DFT results

Calculations on a TiN (100) contact to 1L-ZrS₃ with r2SCAN+rVV10 with HSE06 band edges (remark: the sheet didn't stay whole; this method failed a lab check: a barrier's change between two contacts, against spectra) yield an electron barrier of 0.525 eV and a hole barrier of 1.499 eV. Calculations on the YSn₃/InAs (110) contact with r2SCAN with HSE06 band edges (remark: this method failed its lab check) yield an electron barrier of -0.56 eV and a hole barrier of 0.81 eV. With r2SCAN with HSE06 band edges, we obtain for VB on CdTe(001) (remark: this method failed its lab check) an electron barrier of 0.37 eV and a hole barrier of 0.88 eV. Calculations on amorphous Si0.8B0.2O1.9 on InGaAs2 with r2SCAN with hybrid band edges (remark: a learned potential made the glass; this method failed its lab check) yield an electron barrier of 4.721 eV and a hole barrier of 4.878 eV. Calculations on Zn on SiGe(110) with r2SCAN with HSE06 band edges yield an electron barrier of 0.70 eV and a hole barrier of 0.33 eV. With r2SCAN+rVV10 with HSE06 band edges, we obtain for TiN (001) on a Sc₂Si₂O₇ (111) (thortveitite structure) substrate an electron barrier of 1.15 eV. With r2SCAN with HSE06 band edges, we obtain for the VRh/AlN (0001̄) contact (remark: this method failed its lab check) an electron barrier of 2.11 eV and a hole barrier of 3.50 eV. With r2SCAN with hybrid band edges, we obtain for the MgO₀.₈₆N₀.₁/SiGe interface (remark: a learned potential made the glass; this method failed its lab check) an electron barrier of 1.463 eV and a hole barrier of 1.841 eV. Calculations on Tl (0001) on a CaMoO₄ (001) (scheelite structure) substrate with r2SCAN+rVV10 with HSE06 band edges yield an electron barrier of 0.49 eV. Calculations on a TiW (100) [bcc (100)] contact on rhombohedral GeTe (112̄0) with r2SCAN+rVV10 with HSE06 band edges (remark: this method failed a lab check: a barrier's change between two metals on one substrate) yield an electron barrier of 0.57 eV. Calculations on the NbPtSi/AlGaN₂ (0001̄) contact with r2SCAN with HSE06 band edges (remark: this method failed its lab check) yield an electron barrier of 1.80 eV and a hole barrier of 2.38 eV. With r2SCAN+rVV10 with HSE06 band edges, we obtain for monolayer GeS on TaC(100) (remark: this method failed a lab check: a barrier's change between two contacts, against spectra) an electron barrier of 0.514 eV and a hole barrier of 1.886 eV. With r2SCAN+rVV10 with HSE06 band edges, we obtain for Fm-3m LaH2(110) on Fd-3m La2Zr2O7(110) (remark: this method failed a lab check: a barrier's change between two metals on one substrate) an electron barrier of 1.07 eV and a hole barrier of 4.48 eV. With r2SCAN+rVV10 with HSE06 band edges, we obtain for an YGa₂ (0001) contact on CuBS₂ (103) (remark: this method failed a lab check: a barrier's change between two metals on one substrate) an electron barrier of 1.16 eV and a hole barrier of 1.58 eV. With r2SCAN with HSE06 band edges, we obtain for the CoSi₂/InGaP₂ (110) contact (remark: this method failed a lab check: a barrier's change between two contacts on one III–V crystal; this method failed a lab check: a barrier's change between two nitrides or other such compounds on Si or Ge) an electron barrier of 0.99 eV and a hole barrier of 0.74 eV. With r2SCAN+rVV10 with HSE06 band edges, we obtain for a Sn (110) contact on GdVO₄ (110) (remark: this method failed a lab check: a barrier's change between two metals on one substrate; 4f levels left out) an electron barrier of 0.45 eV and a hole barrier of 4.01 eV. Calculations on the Co/β-Ga₂O₃ (100) contact with r2SCAN with HSE06 band edges (remark: this method failed its lab check) yield an electron barrier of 0.60 eV and a hole barrier of 3.59 eV. Calculations on NbCr2 on SiGe(110) with r2SCAN with HSE06 band edges (remark: this method failed its lab check) yield an electron barrier of 0.61 eV and a hole barrier of 0.42 eV. Calculations on Fm-3m Ag(111) on Fm-3m MnS(100) with r2SCAN+rVV10 with HSE06 band edges (remark: this method failed a lab check: a barrier's change between two metals on one substrate) yield an electron barrier of 1.40 eV and a hole barrier of 1.42 eV. With r2SCAN+rVV10 with HSE06 band edges, we obtain for a 1T-TaSe₂ contact to 1L-ZrSe₃ (remark: this method failed a lab check: a barrier's change between two contacts, against spectra) an electron barrier of 0.582 eV and a hole barrier of 0.642 eV. Calculations on the LaZn₄/4H-SiC (0001) contact with r2SCAN with HSE06 band edges (remark: this method failed its lab check) yield an electron barrier of 1.19 eV and a hole barrier of 1.94 eV. Calculations on a Cu (110) contact on rhombohedral BaTiO₃ (112̄0) with r2SCAN+rVV10 with HSE06 band edges (remark: this method failed a lab check: a barrier's change between two metals on one substrate) yield an electron barrier of 0.21 eV and a hole barrier of 3.46 eV. With r2SCAN+rVV10 with HSE06 band edges, we obtain for Pm-3m BaMoO3(111) on Pnma SrCO3(100) (remark: this method failed a lab check: a barrier's change between two metals on one substrate) an electron barrier of 1.33 eV and a hole barrier of 5.07 eV. With r2SCAN with HSE06 band edges, we obtain for the Pt₂Si/CdTe (110) contact (remark: this method failed a lab check: a barrier's change between two contacts on one III–V crystal; this method failed a lab check: a barrier's change between two nitrides or other such compounds on Si or Ge) an electron barrier of 0.08 eV and a hole barrier of 1.17 eV. Calculations on a TiSi₂ (001) (Fddd) contact on InP (110) with r2SCAN+rVV10 with HSE06 band edges (remark: this method failed a lab check: a barrier's change between two metals on one substrate) yield an electron barrier of 0.60 eV and a hole barrier of 0.78 eV. With r2SCAN+rVV10 with HSE06 band edges, we obtain for Pt3Sn(111) on CaMoO4(112) (scheelite structure) an electron barrier of 1.12 eV. Calculations on the Be₀.₇Si₀.₃O₁.₃/GaN interface with r2SCAN with hybrid band edges (remark: a learned potential made the glass; this method failed a lab check: barrier for electrons) yield an electron barrier of 3.736 eV. With r2SCAN with HSE06 band edges, we obtain for ScCu2Ga on SiGe(001) (remark: this method failed its lab check) an electron barrier of 0.46 eV and a hole barrier of 0.57 eV. Calculations on Co_Ni at the NiSi(101)/Si(111) interface (sheet concentration of 1.95×10¹⁴ atoms/cm²) with r2SCAN (remark: an idealized interface; this method failed its lab check) yield an electron barrier of 0.42 eV and a hole barrier of 0.36 eV. Calculations on a NbB (010) contact on RuGa₂ (111) with r2SCAN+rVV10 with HSE06 band edges (remark: this method failed a lab check: a barrier's change between two metals on one substrate) yield an electron barrier of 0.84 eV and a hole barrier of -0.25 eV. With r2SCAN with HSE06 band edges, we obtain for the ZrIr₂/BP (001) contact (remark: this method failed its lab check) an electron barrier of 0.96 eV and a hole barrier of 0.99 eV. With r2SCAN+rVV10 with HSE06 band edges, we obtain for Ir (001) on a BaO-ended BaTiO₃ (001) (cubic perovskite structure) substrate (remark: the interface didn't stay intact) an electron barrier of 1.56 eV.